Calculated properties

Within HSE06, chalcopyrite-type zinc silicon phosphide is found to have a calculated widest DOS gap near the Fermi level EF of 1.980 eV and a calculated energy gap between occupied and unoccupied states of 1.980 eV. In experiments on it, the band gap is 2.07 eV (chalcopyrite).
Within HSE06, Ga5AlAsSb5 (Pm) is found to have a calculated widest DOS gap near the Fermi level EF of 0.521 eV and a calculated energy gap between occupied and unoccupied states of 0.521 eV.